Calculated properties

Compound & Symmetry & Theory & Remark & Result \\
\hline
monoclinic lead americium iodide (PbAmI₄) & C2/m & r2SCAN+rVV10 shifted to the HSE06 gap & - & refractive index at long wavelengths 2.24; electronic permittivity 5.04; refractive index at 589 nm 2.50; birefringence at long wavelengths 0.113; birefringence at 589 nm 0.400; onset of direct absorption at 1 per μm 2.19 eV \\
VTeF$_2$ & No. 13 & r2SCAN+U+rVV10 & - & formation energy -2.10 eV per atom \\
LaSc$_2$Au$_4$Zn & No. 166 & DFT (r2SCAN) & - & formation energy -0.73 eV per atom \\
Y2Ru5GeSi2 & P4/mbm & DFT (r2SCAN) & - & resistivity times mean free path along worst axis 36.2 ×10⁻¹⁶ Ω m² \\
C$_4$H$_{12}$AlF$_5$N$_{10}$ & No. 43 & r2SCAN+rVV10 & - & elastic constant (C11) 68.0 GPa; elastic constant (C12) 37.2 GPa; elastic constant (C13) 26.5 GPa; elastic constant (C22) 45.4 GPa; elastic constant (C23) 18.1 GPa; elastic constant (C33) 62.0 GPa \\
Zr3GaCN & P-3m1 & DFT (r2SCAN) & metallic, and in good metals electrons carry most of the heat & bulk over shear modulus 1.52; longitudinal sound speed 6.81 km/s; transverse sound speed 4.03 km/s; mean sound speed 4.46 km/s; Debye temperature 536 K; minimum lattice thermal conductivity 1.3 W/(m K) \\
CaNiPdAs$_2$ & No. 119 & DFT (r2SCAN) & - & volume 17.7 Å³ per atom \\
Ag$_6$ZnGa$_5$ & No. 12 & DFT (r2SCAN) & - & volume 16.8 Å³ per atom \\
Pd$_6$AuIn$_8$ & No. 148 & DFT (r2SCAN) & - & shear modulus 35.7 GPa; Young's modulus 96.4 GPa; Poisson ratio 0.35; density 9.80 g/cm³; hydrostatic bulk modulus 108 GPa; universal anisotropy index 0.51 \\
Ti2Mn3Al & P63/mmc & DFT (r2SCAN) & - & states at the Fermi level per eV per atom of its element (Ti 3d) 1.05; states at the Fermi level per eV per atom of its element (Mn 3d) 0.55; states at the Fermi level per eV per atom of its element (Al 3p) 0.25 \\
AgCd$_2$GaS$_4$ & No. 31 & DFT (r2SCAN) & - & electrons per atom (filled shells, Ag 4d) 9.9; band centre from the valence band top (filled shells, Ag 4d) -2.51 eV; electrons per atom (filled shells, Cd 4d) 10; band centre from the valence band top (filled shells, Cd 4d) -7.91 eV; electrons per atom (filled shells, Ga 4s) 0.9; band centre from the valence band top (filled shells, Ga 4s) -8.08 eV \\
C$_3$H$_6$MnN$_4$O$_4$ & No. 29 & r2SCAN+rVV10 & - & density 2.18 g/cm³ \\